First-principles data

DFT-HSE06 run on trigonal Al9Pd13 [P-3m1], Pt dopant on a Pd site (site 1 of 4), sublattice concentration 1/26 finished: ΔE_sub = -0.02 eV
MVS run on orthorhombic O4VW(010) slab [Pmn21], slab thickness = 9.4 Å (remark: doubtful: the k-mesh, or the interpolation on it, may be too coarse) finished: magnetization M = 0.25 μ_B/atom
DFT-HSE06 run on hexagonal TaTi2(10-11) slab [P6/mmm], slab thickness = 6.8 Å (remark: doubtful: it includes the strain energy of another functional's geometry) finished: surface energy γ = 2.44 J m⁻²
r2SCAN+rVV10 run on rhombohedral AlO6Sc2V [R3], Zn dopant on an Al site, sublattice concentration 1/4 finished: net spin magnetic moment per cell = 7 μ_B, largest atomic spin magnetic moment = 1.577 μ_B
DFT-HSE06 run on orthorhombic La2OSe2 [Cmcm] finished: median photon energy of the optical transitions = 5.961 eV
DFT-HSE06 run on GaAlS3 [R32], neutral S vacancy (site 1 of 2), 70-atom cell finished: computed maximum gap around the Fermi energy = 2.026 eV, computed energy separation between the highest filled and lowest empty states = 2.026 eV
MVS run on monoclinic As3Ga7P4 [Cm], neutral Ga-site vacancy (site 6 of 7), supercell of 42 atoms (remark: doubtful: the moment doesn't fit the electron count, so bands are partly filled on this k-mesh) finished: computed maximum gap around the Fermi energy = 1.274 eV, computed energy separation between the highest filled and lowest empty states = 0.000 eV
DFT-r2SCAN run on rhombohedral GaHf2N [R-3m] finished: electronic density of states near the Fermi level (within about 0.2 eV) = 0.345 states/eV per atom, mean Fermi velocity ⟨v_F⟩ = 5.530 10⁵ m/s
DFT-HSE06 run on trigonal Al3AsPSb [P3m1], S dopant on an As site (site 1 of 2), sublattice concentration 1/8 (remark: doubtful) finished: computed maximum gap around the Fermi energy = 0.573 eV
r2SCAN+rVV10 run on chalcopyrite ZnGeP2 [I-42d], Nb substituting for Ge, 1 in 8 finished: net spin magnetic moment per cell = 1 μ_B, largest atomic spin magnetic moment = 0.562 μ_B
DFT-PBEsol run on SrIn2Ge2O8 [P-3] finished: CBM effective mass = 0.38 m_e
DFT-r2SCAN run on tetragonal Cu2F2SSeSr2 [P4mm], Zn dopant on a Cu site, sublattice concentration 1/8 finished: unit-cell edge length a = 4.018 Å, c-axis lattice parameter = 8.827 Å, avg. dopant–NN distance (8 neighbors) = 2.718 Å, volumetric strain based on volume per atom = 2.013 %